half-Heusler TiCoSb(110) slab, spin-unpolarized | r2SCAN+rVV10 | surface energy σ: 2.17 J/m2
La1 Mg1 O6 Sb1 Sr1(100) slab (P21) | r²SCAN | surface energy σ: 1.48 J/m2
Hf4TlGaPbN2 (P3m1), (10-10) surface | r²SCAN | surface energy σ: 1.24 J/m2
Ca3 N6 Si2 Sr2(11-1) slab (C2/c) | r²SCAN (remark: may be polar) | surface energy σ: 1.42 J/m2